| crystal | symmetry | system | method | electronic density of states near the Fermi level (within about 0.4 eV) [states/eV per atom] |
|---|---|---|---|---|
| LiTcF6 | No. 225 | neutral missing Tc atom (VTc), simulation box of 32 atoms | r2SCAN | 1.407 |